TASK run on Ti2GeO6 (P4_2/mnm, no. 136), (001) facet, d_slab = 17.6 Å finished: electron affinity (EA) = 3.75 eV
r²SCAN run on Ti2TeSe6, vanadium at the tellurium position in a sheet, 1-in-5 replacement finished: electron affinity (EA) = 5.55 eV
r²SCAN+D3(BJ)-ATM run on KScTi2O6 (C2/c), (001) surface, 8.8 Å film finished: electron affinity (EA) = 2.35 eV
optB88-vdW run on CaLaAsSe (R3m, no. 160), (11-20) facet, d_slab = 6.4 Å finished: electron affinity (EA) = 3.36 eV
GGA-PBEsol run on K2CdSnS4 (C2, no. 5), (100) facet, d_slab = 14.2 Å finished: electron affinity (EA) = 3.89 eV
HSE run on LuTeH (P-6m2, no. 187), (11-20) facet, d_slab = 5.8 Å finished: electron affinity (EA) = 3.23 eV
r²SCAN run on CsSrBr3 (R3c, no. 161), (11-20) facet, d_slab = 12.5 Å finished: electron affinity (EA) = 1.94 eV
v2-sregTM run on PtSe2 (R-3m, no. 166), isolated sheet, 2 layers thick finished: electron affinity (EA) = 4.56 eV
GGA-PBEsol run on CuHgSI (Pna21), (010) surface, 8.3 Å film finished: electron affinity (EA) = 4.21 eV
HSE run on BaCaZnP2 (Cmc2_1, no. 36), (100) facet, d_slab = 6.3 Å finished: electron affinity (EA) = 2.56 eV
HSE run on NbW2AlN4 (P3m1, no. 156), (11-20) facet, d_slab = 4.5 Å finished: electron affinity (EA) = 3.21 eV
vdW-DF3-opt1 run on NiSe2, isolated sheet finished: electron affinity (EA) = 5.00 eV
GAM run on Yb2OS2 (P2_1/c, no. 14), (010) facet, d_slab = 6.7 Å (remark: 4f levels left out) finished: electron affinity (EA) = 3.60 eV
rVV10 run on VTe2H (R3m), sheet, 2 layers finished: electron affinity (EA) = 4.28 eV
HSEsol+SOC run on CsAsF4 (C2, no. 5), (100) facet, d_slab = 7.6 Å finished: electron affinity (EA) = 1.51 eV
HSE run on PdCl2, neutral Pd-on-Cl antisite in a sheet, 36-atom cell (remark: doubtful) finished: electron affinity (EA) = 5.54 eV